Relaxed structures from a DFT study of these cases:
- tricarbonyl(2,3-dimethylbutadiene)ruthenium adsorbed on Si(100)-(2×1), with one NH2 and one H on each dimer, and every NH2 on the same side of the row
- the reaction Si-H* + Ru(dmbd)(CO)3 → Si-Ru(CO)3(dmbd·H)* (Ru(dmbd)(CO)3 = tricarbonyl(2,3-dimethylbutadiene)ruthenium) on Si(100)-(2×1), with one NH2 and one H on each dimer, and every NH2 on the same side of the row
- the reaction Ru(dmbd)(CO)3 → Ru(dmbd)(CO)2* + CO (Ru(dmbd)(CO)3 = tricarbonyl(2,3-dimethylbutadiene)ruthenium) on Si(100)-(2×1), with one NH2 and one H on each dimer, and every NH2 on the same side of the row
- the reaction N-H* + Ru(dmbd)(CO)3 → N-Ru(CO)3(dmbd·H)* (Ru(dmbd)(CO)3 = tricarbonyl(2,3-dimethylbutadiene)ruthenium) on Si(100)-(2×1), with one NH2 and one H on each dimer, and every NH2 on the same side of the row

They can include metastable forms and reference structures, such as a clean host or a free molecule. Learned potentials proposed many of the starting structures, and made any amorphous part.

A slab (C9H38N4O3RuSi56), relaxed in r2SCAN+rVV10 with the first 32 atoms held:
111
Lattice="10.8715 0 0 0 10.8715 0 0 0 32.5" pbc="T T F"
H 0.806 0.806 6.006
H 6.239 0.804 6
H 1.912 1.912 6.006
H 7.35 1.914 6
H 3.524 3.524 6.006
H 8.957 3.522 6
H 4.63 4.63 6.006
H 10.068 4.632 6
H 0.804 6.239 6
H 6.242 6.242 6.006
H 7.348 7.348 6.006
H 1.914 7.35 6
H 3.522 8.957 6
H 8.959 8.959 6.006
H 4.632 10.068 6
H 10.066 10.066 6.006
Si 0 0 6.928
Si 5.436 0 6.928
Si 2.718 2.718 6.928
Si 8.154 2.718 6.928
Si 0 5.436 6.928
Si 5.436 5.436 6.928
Si 2.718 8.154 6.928
Si 8.154 8.154 6.928
Si 4.077 1.359 8.287
Si 9.513 1.359 8.287
Si 1.359 4.077 8.287
Si 6.795 4.077 8.287
Si 4.077 6.795 8.287
Si 9.513 6.795 8.287
Si 1.359 9.513 8.287
Si 6.795 9.513 8.287
Si 8.128 0.026 9.644
Si 5.468 2.693 9.642
Si 10.844 2.738 9.646
Si 8.17 5.412 9.645
Si 2.698 5.46 9.635
Si 0.022 8.141 9.644
Si 5.415 8.177 9.648
Si 2.739 10.844 9.645
Si 1.352 1.349 10.919
Si 4.09 4.085 10.903
Si 6.79 6.79 10.929
Si 9.511 9.525 10.924
Si 6.794 1.353 11.092
Si 9.491 4.062 11.084
Si 1.372 6.806 11.066
Si 4.085 9.519 11.088
Si 2.752 2.701 12.194
Si 8.16 8.151 12.231
Si 10.858 0.012 12.262
Si 5.422 5.438 12.256
Si 0.01 5.43 12.426
Si 5.441 0.002 12.506
Si 8.134 2.704 12.514
Si 2.741 8.149 12.481
Si 1.448 3.993 13.622
Si 4.007 1.459 13.74
Si 6.667 4.124 13.747
Si 9.47 6.847 13.683
Si 6.881 9.427 13.738
Si 1.3 9.58 13.707
Si 9.577 1.291 13.79
Si 4.163 6.733 13.766
Si 2.174 0.535 14.902
Si 0.519 2.278 14.939
Si 3.153 4.94 14.935
Si 7.686 5.91 14.884
Si 10.391 8.632 14.902
Si 6.014 7.616 14.982
Si 8.668 10.327 14.984
Si 4.889 3.226 15.074
H 2.462 0.191 16.33
H 8.059 5.601 16.303
H 10.765 8.243 16.304
O 8.193 2.831 16.399
H 1.68 5.997 16.44
O 5.056 10.569 16.443
N 2.409 5.293 16.488
N 0.268 2.839 16.573
N 8.149 10.657 16.62
N 5.898 7.925 16.701
C 7.119 2.72 16.792
H 0.821 3.67 16.773
C 5.216 0.748 16.862
H 10.183 2.995 16.852
H 5.129 8.483 17.04
H 7.643 9.879 17.036
H 5.18 5.255 17.19
H 8.869 0.099 17.259
H 3.005 5.497 17.282
H 6.02 7.111 17.287
Ru 5.437 2.565 17.483
H 3.542 2.898 17.53
C 5.409 4.644 18.073
H 2.055 2.745 18.277
H 6.396 4.98 18.41
C 3.104 2.852 18.576
H 3.349 1.938 19.118
C 4.4 4.901 19.163
C 6.039 2.202 19.297
H 4.634 7.031 19.261
C 3.341 4.1 19.377
H 1.299 4.513 19.86
C 4.66 6.166 19.933
O 6.542 2 20.302
C 2.249 4.336 20.377
H 5.666 6.144 20.362
H 3.952 6.35 20.738
H 2.097 3.446 20.996
H 2.435 5.177 21.038

A slab (C9H38N4O3RuSi56), relaxed in r2SCAN+rVV10 with the first 32 atoms held:
111
Lattice="10.8715 0 0 0 10.8715 0 0 0 32.5" pbc="T T F"
H 0.806 0.806 6.006
H 6.239 0.804 6
H 1.912 1.912 6.006
H 7.35 1.914 6
H 3.524 3.524 6.006
H 8.957 3.522 6
H 4.63 4.63 6.006
H 10.068 4.632 6
H 0.804 6.239 6
H 6.242 6.242 6.006
H 7.348 7.348 6.006
H 1.914 7.35 6
H 3.522 8.957 6
H 8.959 8.959 6.006
H 4.632 10.068 6
H 10.066 10.066 6.006
Si 0 0 6.928
Si 5.436 0 6.928
Si 2.718 2.718 6.928
Si 8.154 2.718 6.928
Si 0 5.436 6.928
Si 5.436 5.436 6.928
Si 2.718 8.154 6.928
Si 8.154 8.154 6.928
Si 4.077 1.359 8.287
Si 9.513 1.359 8.287
Si 1.359 4.077 8.287
Si 6.795 4.077 8.287
Si 4.077 6.795 8.287
Si 9.513 6.795 8.287
Si 1.359 9.513 8.287
Si 6.795 9.513 8.287
Si 8.128 0.022 9.644
Si 5.456 2.694 9.643
Si 10.851 2.743 9.645
Si 8.18 5.414 9.642
Si 2.693 5.458 9.644
Si 0.021 8.13 9.644
Si 5.413 8.18 9.644
Si 2.741 10.851 9.644
Si 1.363 1.363 10.922
Si 4.072 4.074 10.919
Si 6.802 6.8 10.914
Si 9.508 9.509 10.918
Si 6.79 1.356 11.082
Si 9.515 4.079 11.085
Si 1.357 6.793 11.083
Si 4.076 9.517 11.083
Si 5.443 5.436 12.215
Si 8.157 8.151 12.247
Si 0.001 10.868 12.225
Si 2.724 2.714 12.253
Si 8.157 2.711 12.473
Si 0.008 5.43 12.493
Si 2.724 8.147 12.474
Si 5.438 10.867 12.492
Si 9.601 1.291 13.713
Si 1.448 4.006 13.747
Si 6.719 4.149 13.703
Si 4.174 6.723 13.705
Si 9.444 6.862 13.739
Si 6.882 9.447 13.739
Si 1.284 9.581 13.709
Si 4.005 1.426 13.75
Si 2.195 0.492 14.944
Si 4.939 3.235 14.947
Si 7.637 5.931 14.932
Si 10.364 8.669 14.937
Si 0.501 2.227 14.98
Si 3.237 4.965 14.973
Si 5.952 7.663 14.969
Si 8.678 10.395 14.969
H 2.557 0.061 16.327
H 5.387 2.873 16.328
H 7.992 5.519 16.325
H 10.754 8.323 16.339
N 2.758 5.581 16.535
H 2.553 6.576 16.453
N 8.401 0.035 16.614
N 0.118 2.703 16.617
N 5.65 8.141 16.619
H 7.841 0.87 16.735
H 10.501 3.584 16.716
H 5.133 8.999 16.761
H 10.514 2 17.173
H 5.294 7.43 17.246
H 8.069 10.195 17.253
H 1.148 7.119 17.728
H 10.269 6.127 17.766
C 3.021 3.042 18.005
O 3.34 1.949 18.076
H 8.906 7.186 18.127
Ru 2.414 4.89 18.355
C 9.593 6.447 18.558
C 1.648 6.924 18.676
H 2.538 7.559 18.73
H 8.971 5.588 18.837
C 1.113 4.221 19.529
C 3.519 5.094 19.818
C 10.288 6.992 19.772
C 0.752 7.18 19.832
O 0.262 3.805 20.172
H 8.487 7.857 20.532
O 4.282 5.245 20.665
C 9.334 7.266 20.896
H 1.914 8.638 20.897
C 1.469 7.652 21.064
H 8.909 6.332 21.28
H 2.301 6.981 21.298
H 9.775 7.804 21.731
H 0.84 7.71 21.948

A slab (C8H38N4O2RuSi56), relaxed in r2SCAN+rVV10 with the first 32 atoms held:
109
Lattice="10.8715 0 0 0 10.8715 0 0 0 32.5" pbc="T T F"
H 0.806 0.806 6.006
H 6.239 0.804 6
H 1.912 1.912 6.006
H 7.35 1.914 6
H 3.524 3.524 6.006
H 8.957 3.522 6
H 4.63 4.63 6.006
H 10.068 4.632 6
H 0.804 6.239 6
H 6.242 6.242 6.006
H 7.348 7.348 6.006
H 1.914 7.35 6
H 3.522 8.957 6
H 8.959 8.959 6.006
H 4.632 10.068 6
H 10.066 10.066 6.006
Si 0 0 6.928
Si 5.436 0 6.928
Si 2.718 2.718 6.928
Si 8.154 2.718 6.928
Si 0 5.436 6.928
Si 5.436 5.436 6.928
Si 2.718 8.154 6.928
Si 8.154 8.154 6.928
Si 4.077 1.359 8.287
Si 9.513 1.359 8.287
Si 1.359 4.077 8.287
Si 6.795 4.077 8.287
Si 4.077 6.795 8.287
Si 9.513 6.795 8.287
Si 1.359 9.513 8.287
Si 6.795 9.513 8.287
Si 8.13 0.023 9.641
Si 5.448 2.699 9.648
Si 10.854 2.742 9.646
Si 8.184 5.412 9.638
Si 2.693 5.456 9.649
Si 0.028 8.12 9.643
Si 5.41 8.183 9.64
Si 2.739 10.856 9.644
Si 1.369 1.37 10.931
Si 4.06 4.071 10.938
Si 6.798 6.797 10.897
Si 9.514 9.504 10.906
Si 6.791 1.361 11.075
Si 9.53 4.089 11.083
Si 1.357 6.783 11.095
Si 4.067 9.514 11.08
Si 5.445 5.443 12.211
Si 8.16 8.141 12.221
Si 0.016 10.85 12.214
Si 2.702 2.725 12.294
Si 5.429 0 12.472
Si 8.166 2.724 12.453
Si 0.015 5.424 12.525
Si 2.718 8.144 12.483
Si 9.607 1.284 13.67
Si 6.74 4.164 13.684
Si 4.178 6.727 13.707
Si 9.438 6.878 13.735
Si 6.871 9.435 13.688
Si 1.282 9.577 13.731
Si 4.019 1.429 13.751
Si 1.449 4.017 13.839
Si 4.985 3.23 14.927
Si 7.64 5.946 14.935
Si 8.631 10.412 14.916
Si 2.228 0.477 14.963
Si 0.504 2.16 14.978
Si 3.302 4.971 15.012
Si 5.952 7.677 14.962
Si 10.338 8.687 14.955
H 5.49 2.858 16.277
H 8.014 5.547 16.329
H 2.582 0.073 16.36
H 10.708 8.307 16.354
N 8.204 0.138 16.509
H 7.577 0.936 16.499
N 10.731 2.399 16.646
N 3.117 5.567 16.63
N 5.642 8.197 16.593
H 10.134 3.223 16.666
H 2.576 6.416 16.74
H 5.149 9.073 16.703
H 10.098 1.62 16.844
H 7.808 10.315 17.134
H 5.228 7.503 17.205
H 2.817 4.903 17.334
O 3.925 2.426 18.083
C 2.779 2.59 18.129
H 9.902 10.57 18.114
H 0.697 10.021 18.326
Ru 0.971 2.686 18.618
C 0.701 4.548 18.698
C 10.701 10.435 18.841
O 0.619 5.683 18.909
H 9.127 1.784 19.028
H 2.535 10.371 19.217
C 0.128 0.854 19.541
C 10.038 1.932 19.603
H 10.361 9.684 19.563
C 2.516 0.119 20.114
C 1.396 1.116 20.114
H 3.478 0.622 20.205
H 9.873 2.449 20.542
C 1.574 2.445 20.659
H 2.587 2.706 20.948
H 2.409 10.323 20.975
H 0.821 2.856 21.322

A slab (C8H38N4O2RuSi56), relaxed in r2SCAN+rVV10 with the first 32 atoms held:
109
Lattice="10.8715 0 0 0 10.8715 0 0 0 32.5" pbc="T T F"
H 0.806 0.806 6.006
H 6.239 0.804 6
H 1.912 1.912 6.006
H 7.35 1.914 6
H 3.524 3.524 6.006
H 8.957 3.522 6
H 4.63 4.63 6.006
H 10.068 4.632 6
H 0.804 6.239 6
H 6.242 6.242 6.006
H 7.348 7.348 6.006
H 1.914 7.35 6
H 3.522 8.957 6
H 8.959 8.959 6.006
H 4.632 10.068 6
H 10.066 10.066 6.006
Si 0 0 6.928
Si 5.436 0 6.928
Si 2.718 2.718 6.928
Si 8.154 2.718 6.928
Si 0 5.436 6.928
Si 5.436 5.436 6.928
Si 2.718 8.154 6.928
Si 8.154 8.154 6.928
Si 4.077 1.359 8.287
Si 9.513 1.359 8.287
Si 1.359 4.077 8.287
Si 6.795 4.077 8.287
Si 4.077 6.795 8.287
Si 9.513 6.795 8.287
Si 1.359 9.513 8.287
Si 6.795 9.513 8.287
Si 8.128 0.023 9.642
Si 5.444 2.7 9.649
Si 10.855 2.743 9.645
Si 8.188 5.41 9.637
Si 0.027 8.119 9.642
Si 5.411 8.182 9.64
Si 2.739 10.859 9.645
Si 2.693 5.456 9.65
Si 1.371 1.377 10.934
Si 4.056 4.069 10.944
Si 6.803 6.795 10.894
Si 9.512 9.501 10.902
Si 6.784 1.36 11.076
Si 9.534 4.088 11.084
Si 1.356 6.784 11.096
Si 4.068 9.516 11.077
Si 5.454 5.437 12.205
Si 8.16 8.14 12.222
Si 0.018 10.848 12.202
Si 2.693 2.735 12.313
Si 8.163 2.723 12.445
Si 5.422 0.001 12.478
Si 0.019 5.422 12.529
Si 2.721 8.149 12.477
Si 9.6 1.277 13.65
Si 6.744 4.158 13.687
Si 4.187 6.73 13.687
Si 9.439 6.872 13.734
Si 6.87 9.435 13.69
Si 1.284 9.583 13.723
Si 4.006 1.428 13.764
Si 1.444 4.03 13.873
Si 4.99 3.222 14.933
Si 7.642 5.943 14.936
Si 10.349 8.68 14.94
Si 8.649 10.394 14.902
Si 2.203 0.488 14.975
Si 0.464 2.169 14.977
Si 3.335 4.98 15.011
Si 5.952 7.674 14.957
H 5.475 2.863 16.296
H 8.016 5.543 16.33
H 10.711 8.338 16.349
H 2.548 0.068 16.368
N 8.275 0.063 16.53
H 9.845 3.089 16.523
H 7.578 0.8 16.576
N 10.585 2.394 16.608
N 3.269 5.619 16.624
N 5.627 8.183 16.587
H 2.699 6.449 16.74
H 5.169 9.078 16.701
H 10.087 1.527 16.84
H 7.971 10.19 17.149
H 5.164 7.493 17.168
H 3.019 4.969 17.36
O 3.604 2.385 17.97
C 2.49 2.697 18.05
O 0.49 6.114 18.038
C 0.563 4.959 18.077
Ru 0.718 3.13 18.485
H 9.2 0.433 18.786
H 8.762 2.757 18.987
H 10.765 10.599 19.191
C 9.981 0.399 19.543
C 9.68 2.944 19.541
C 10.476 1.78 19.847
H 1.757 0.05 20.078
H 9.586 3.743 20.269
C 0.895 2.021 20.383
H 9.547 10.827 20.445
C 1.256 3.412 20.541
H 2.889 1.287 20.637
C 1.863 0.926 20.716
H 2.293 3.606 20.799
H 0.563 4.092 21.024
H 1.71 0.604 21.751

A slab (C8H38N4O2RuSi56), relaxed in r2SCAN+rVV10 with the first 32 atoms held:
109
Lattice="10.8715 0 0 0 10.8715 0 0 0 32.5" pbc="T T F"
H 0.806 0.806 6.005
H 6.239 0.804 6
H 1.912 1.912 6.005
H 7.35 1.914 6
H 3.524 3.524 6.005
H 8.957 3.522 6
H 4.63 4.63 6.005
H 10.068 4.632 6
H 0.804 6.239 6
H 6.242 6.242 6.005
H 7.348 7.348 6.005
H 1.914 7.35 6
H 3.522 8.957 6
H 8.959 8.959 6.005
H 4.632 10.068 6
H 10.066 10.066 6.005
Si 0 0 6.928
Si 5.436 0 6.928
Si 2.718 2.718 6.928
Si 8.154 2.718 6.928
Si 0 5.436 6.928
Si 5.436 5.436 6.928
Si 2.718 8.154 6.928
Si 8.154 8.154 6.928
Si 4.077 1.359 8.287
Si 9.513 1.359 8.287
Si 1.359 4.077 8.287
Si 6.795 4.077 8.287
Si 4.077 6.795 8.287
Si 9.513 6.795 8.287
Si 1.359 9.513 8.287
Si 6.795 9.513 8.287
Si 8.128 0.023 9.642
Si 5.447 2.698 9.648
Si 10.849 2.745 9.642
Si 8.18 5.417 9.642
Si 2.694 5.459 9.647
Si 0.025 8.119 9.64
Si 5.414 8.175 9.643
Si 2.745 10.853 9.642
Si 1.369 1.373 10.914
Si 4.065 4.078 10.936
Si 6.799 6.796 10.919
Si 9.505 9.494 10.902
Si 6.786 1.358 11.078
Si 9.524 4.089 11.082
Si 1.358 6.789 11.092
Si 4.075 9.51 11.079
Si 5.45 5.429 12.235
Si 8.153 8.153 12.247
Si 0.022 10.841 12.184
Si 2.692 2.738 12.274
Si 8.16 2.721 12.453
Si 0.01 5.432 12.512
Si 2.729 8.143 12.483
Si 5.431 10.864 12.482
Si 9.611 1.267 13.628
Si 3.998 1.435 13.721
Si 6.741 4.144 13.724
Si 4.183 6.727 13.72
Si 9.44 6.873 13.741
Si 6.874 9.45 13.74
Si 1.287 9.585 13.711
Si 1.445 4.035 13.819
Si 2.206 0.505 14.938
Si 0.459 2.204 14.944
Si 4.953 3.206 14.937
Si 10.363 8.682 14.939
Si 8.684 10.407 14.933
Si 3.303 4.96 15.008
Si 7.651 5.939 14.954
Si 5.957 7.666 14.986
H 9.708 3.211 16.208
H 2.647 0.071 16.296
H 5.339 2.817 16.331
H 8.037 5.547 16.346
H 10.732 8.357 16.347
N 10.444 2.562 16.483
N 8.428 0.096 16.579
N 5.639 8.141 16.625
H 7.675 0.766 16.7
H 9.935 1.705 16.735
N 3.165 5.48 16.654
H 2.641 6.333 16.808
H 5.152 9.015 16.769
H 5.24 7.428 17.225
H 2.813 4.784 17.306
H 8.299 10.232 17.265
H 2.488 2.161 17.535
H 0.897 0.249 17.638
C 0.348 5.302 18.017
O 0.516 6.448 17.965
C 2.079 2.581 18.451
Ru 0.088 3.508 18.477
C 0.91 0.311 18.727
C 9.139 3.745 18.881
H 2.806 3.163 19.013
H 1.714 10.52 19.065
H 10.841 10.781 19.099
C 1.174 1.715 19.182
O 8.028 3.864 19.174
C 0.489 2.303 20.275
C 0.755 3.707 20.5
H 1.78 4.061 20.524
H 9.783 0.831 20.559
C 10.35 1.577 21.113
H 0.117 4.2 21.225
H 9.645 2.285 21.548
H 10.854 1.067 21.941

A slab (C8H38N4O2RuSi56), relaxed in r2SCAN+rVV10 with the first 32 atoms held:
109
Lattice="10.8715 0 0 0 10.8715 0 0 0 32.5" pbc="T T F"
H 0.806 0.806 6.005
H 6.239 0.804 6
H 1.912 1.912 6.005
H 7.35 1.914 6
H 3.524 3.524 6.005
H 8.957 3.522 6
H 4.63 4.63 6.005
H 10.068 4.632 6
H 0.804 6.239 6
H 6.242 6.242 6.005
H 7.348 7.348 6.005
H 1.914 7.35 6
H 3.522 8.957 6
H 8.959 8.959 6.005
H 4.632 10.068 6
H 10.066 10.066 6.005
Si 0 0 6.928
Si 5.436 0 6.928
Si 2.718 2.718 6.928
Si 8.154 2.718 6.928
Si 0 5.436 6.928
Si 5.436 5.436 6.928
Si 2.718 8.154 6.928
Si 8.154 8.154 6.928
Si 4.077 1.359 8.287
Si 9.513 1.359 8.287
Si 1.359 4.077 8.287
Si 6.795 4.077 8.287
Si 4.077 6.795 8.287
Si 9.513 6.795 8.287
Si 1.359 9.513 8.287
Si 6.795 9.513 8.287
Si 8.134 0.023 9.635
Si 5.447 2.7 9.649
Si 10.847 2.749 9.646
Si 8.182 5.417 9.645
Si 2.694 5.454 9.644
Si 0.026 8.118 9.645
Si 5.416 8.174 9.642
Si 2.739 10.856 9.643
Si 1.365 1.378 10.92
Si 4.06 4.076 10.939
Si 6.8 6.795 10.921
Si 9.507 9.502 10.905
Si 6.806 1.367 11.066
Si 9.528 4.099 11.092
Si 1.349 6.766 11.09
Si 4.071 9.508 11.07
Si 5.45 5.425 12.235
Si 8.161 8.151 12.244
Si 0.011 10.857 12.197
Si 2.686 2.74 12.285
Si 5.453 10.866 12.443
Si 8.162 2.738 12.464
Si 0.009 5.424 12.548
Si 2.722 8.121 12.455
Si 9.597 1.288 13.664
Si 4.05 1.435 13.68
Si 6.744 4.158 13.739
Si 4.168 6.719 13.707
Si 6.863 9.451 13.715
Si 1.286 9.553 13.676
Si 9.439 6.888 13.762
Si 1.435 4.008 13.87
Si 2.284 0.446 14.838
Si 4.958 3.203 14.937
Si 10.347 8.721 14.936
Si 8.651 10.42 14.918
Si 0.535 2.08 14.952
Si 3.306 4.952 15.011
Si 7.631 5.971 14.958
Si 5.931 7.682 14.961
H 2.616 0.089 16.262
H 5.313 2.786 16.327
H 7.979 5.621 16.365
H 10.716 8.488 16.361
O 0.121 5.983 16.497
N 8.393 0.117 16.563
N 5.592 8.176 16.595
H 7.746 0.893 16.667
N 0.084 1.901 16.699
N 3.18 5.501 16.659
H 5.121 9.064 16.709
H 10.151 1.262 16.756
H 2.557 6.291 16.782
C 10.784 4.996 17.067
H 0.85 1.41 17.153
H 5.132 7.477 17.168
H 8.135 10.272 17.232
H 2.901 4.795 17.332
O 7.514 3.201 17.882
C 8.661 3.342 17.95
Ru 10.515 3.515 18.159
H 2.466 2.786 18.435
H 1.704 0.638 18.983
C 1.677 3.296 18.986
H 1.999 4.231 19.434
H 0.098 0.368 19.679
C 0.785 2.433 19.726
C 1.016 0.95 19.771
C 10.38 4.463 20.078
H 0.359 5.117 20.247
C 10.521 3.041 20.314
H 9.439 4.903 20.391
H 1.488 0.674 20.719
H 9.363 1.25 20.731
H 8.518 2.776 21.017
C 9.484 2.275 21.081
H 9.761 2.234 22.14

A slab (C9H38N4O3RuSi56), relaxed in r2SCAN+rVV10 with the first 32 atoms held:
111
Lattice="10.8715 0 0 0 10.8715 0 0 0 32.5" pbc="T T F"
H 0.806 0.806 6.006
H 6.239 0.804 6
H 1.912 1.912 6.006
H 7.35 1.914 6
H 3.524 3.524 6.006
H 8.957 3.522 6
H 4.63 4.63 6.006
H 10.068 4.632 6
H 0.804 6.239 6
H 6.242 6.242 6.006
H 7.348 7.348 6.006
H 1.914 7.35 6
H 3.522 8.957 6
H 8.959 8.959 6.006
H 4.632 10.068 6
H 10.066 10.066 6.006
Si 0 0 6.928
Si 5.436 0 6.928
Si 2.718 2.718 6.928
Si 8.154 2.718 6.928
Si 0 5.436 6.928
Si 5.436 5.436 6.928
Si 2.718 8.154 6.928
Si 8.154 8.154 6.928
Si 4.077 1.359 8.287
Si 9.513 1.359 8.287
Si 1.359 4.077 8.287
Si 6.795 4.077 8.287
Si 4.077 6.795 8.287
Si 9.513 6.795 8.287
Si 1.359 9.513 8.287
Si 6.795 9.513 8.287
Si 8.133 0.026 9.642
Si 5.463 2.701 9.644
Si 10.844 2.74 9.643
Si 8.163 5.416 9.648
Si 2.698 5.463 9.642
Si 0.029 8.135 9.642
Si 5.41 8.175 9.649
Si 2.742 10.838 9.641
Si 1.351 1.342 10.904
Si 4.092 4.095 10.918
Si 6.779 6.791 10.938
Si 9.518 9.518 10.914
Si 6.796 1.36 11.082
Si 9.498 4.074 11.078
Si 1.374 6.807 11.081
Si 4.074 9.506 11.093
Si 2.739 2.695 12.18
Si 8.164 8.153 12.22
Si 0.001 10.867 12.25
Si 5.418 5.448 12.292
Si 0.002 5.44 12.442
Si 8.147 2.713 12.495
Si 2.731 8.147 12.518
Si 5.447 10.863 12.476
Si 1.442 3.984 13.623
Si 9.589 1.286 13.744
Si 4.012 1.439 13.697
Si 9.459 6.873 13.696
Si 6.897 9.442 13.711
Si 1.285 9.584 13.746
Si 6.717 4.147 13.758
Si 4.162 6.746 13.833
Si 2.225 0.528 14.921
Si 0.53 2.242 14.93
Si 3.163 4.906 14.938
Si 7.698 5.935 14.936
Si 4.905 3.217 14.963
Si 6.029 7.679 15.015
Si 10.359 8.65 14.952
Si 8.663 10.379 14.989
H 2.638 0.21 16.321
H 8.156 5.563 16.307
H 10.734 8.218 16.334
H 5.256 2.789 16.351
N 2.356 5.211 16.528
H 1.902 6.126 16.541
N 0.268 2.814 16.566
H 1.596 4.524 16.606
N 8.305 10.849 16.617
H 10.288 3.341 16.727
N 5.898 8.238 16.655
H 7.953 0.91 16.786
H 5.262 9.005 16.835
H 7.793 10.177 17.176
H 0.366 2.13 17.307
H 5.785 7.544 17.382
H 3.366 7.554 17.418
H 1.755 9.583 17.585
O 6.205 5.155 18.04
C 5.06 5.134 18.147
H 0.495 4.745 18.428
C 3.047 7.279 18.438
H 9.494 6.503 18.481
Ru 3.183 5.129 18.577
C 1.416 9.215 18.559
C 2.938 3.207 18.675
C 1.634 7.736 18.664
H 0.376 9.516 18.685
O 2.741 2.083 18.784
C 0.692 6.822 18.944
H 9.84 8.153 19.008
C 1.094 5.386 19.093
H 3.734 7.821 19.102
C 10.107 7.107 19.16
H 2.015 9.743 19.308
H 0.853 5.035 20.104
H 9.807 6.824 20.174
C 3.511 5.357 20.395
O 3.667 5.542 21.514
